DFT results

TaMoW2B2 in Cmmm
functional: r²SCAN
average distance between Mo and its 15 nearest neighbours: 2.801 Å